Simulation summary

When SiOC(CF3)(CHC(CF3)(O)) on the (211) surface of iridium is calculated with rev-vdW-DF2, the net Bader charge on the adsorbate is 0.14 e, the work function change on adsorption (one adsorbate per 1.82 nm²) is 0.30 eV and the highest harmonic wavenumber of the adsorbate is 3061 cm-1.

We ran r2SCAN+rVV10 on (Mg, Nb) co-doped monoclinic ZrO2 (P21/c) with 3.12% Mg and 6.25% Nb on the cation sites (stress-free, one quasi-random Zr29Nb2MgO64 cell) and found that its density is 5.795 g/cm³ and its effective polar phonon frequency is 343 cm-1.

When an O vacancy with 2 N in place of 2 O beside it near the interface of amorphous SiO2 on amorphous InGaZnO4 (model 2) (0.5 Å into the amorphous InGaZnO4 from interface 2) is calculated with TASK (remark: one site in one model; a metastable level in HSE06; the defect moves or rebonds away from this site; includes a wider rearrangement of the stack; an unsure charge correction; the same calculation in HSE06 missed its lab check), the transition level above valence band of amorphous InGaZnO4 (+4/+3) is 1.16 eV and the transition level above valence band of amorphous InGaZnO4 (+2/+1) is 1.21 eV.

When interstitial Mn in monoclinic ZrO2 [P21/c] is calculated with HSE06 (remark: a lower state may be missing; not converged with the cell's size; less sure for a partly filled d or f shell; a charge may not be stable; an unsure finite-size correction; the carriers may be the host's own; the host's gap may be too narrow; this method missed its lab check), the transition level above valence band (+5/+4) is 0.13 eV and the transition level below conduction band (+5/+4) is 5.13 eV.

When a Zn atom (neighbours O at 1.92, 1.94 and 1.99 Å; H at 1.79 Å; nearest metal Ga at 3.06 Å; 1.79 Å from the defect) at interstitial H (charge 0; as H on metal; nearest metals Zn at 1.7 Å, Zn at 1.8 Å, Ga at 2.9 Å, In at 3.0 Å and Zn at 3.1 Å) in amorphous oxide with a metal composition of In:Ga:Zn = 5:1:6 is calculated with HSE06 on r2SCAN geometries (remark: a learned potential made the glass; the structure isn't a minimum in HSE06; the isotropic part lacks core polarization; this form is never the stable one in HSE06), the isotropic ⁶⁷Zn hyperfine coupling is -63.9 MHz, the principal ⁶⁷Zn hyperfine value (smallest in size) is -50.7 MHz, the principal ⁶⁷Zn hyperfine value (middle in size) is -62.0 MHz and the principal ⁶⁷Zn hyperfine value (largest in size) is -79.0 MHz.

We ran r2SCAN on r2SCAN+rVV10 geometries on intact adsorbed benzotriazole on amorphous HfO2 bearing 6.7 OH groups per square nanometer (coverage 0.84 per nm²) (remark: one small patch, and a learned potential made the glass) and found that its shift of the vacuum level by the adsorbate (relative to the adsorbate-free surface) is -0.67 eV.

When the gas-phase reaction Ga(iPr-amd) + H2O → Ga(OH) + HiPr-amd (iPr-amd: N,N'-diisopropylacetamidinato) is calculated with PBE0-D3(BJ) (remark: not checked against measurements; the saddle lies below the separated products; the reactants first form a complex; the barrier from the reactants' complex may be much higher), the activation enthalpy at 298 K (one step, from separated reactants) is -23.1 kJ/mol and the activation entropy at 298 K and 1 bar (one step, from separated reactants) is -178 J/(mol K).

We ran r2SCAN+rVV10 on rev-vdW-DF2 geometries on an ordered monolayer of the carboxylic acid C11H5F17O2 (R-COOH → RCOO* + H*, R = 1H,1H,2H,2H-perfluorodecyl, H* on a surface anion) on clean Cu2O(111) surface (remark: this kind of calculation missed its lab check; a non-stoichiometric surface may be more stable; at one density or more, includes a rearrangement of the surface; at one density or more, protons moved, so the layer isn't quite the equation's product; at one density or more, the reference surface relaxed to a lower form) and found that its packing density with the lowest energy per molecule (out of 1.61, 2.15 and 3.23) is 3.23 molecules/nm².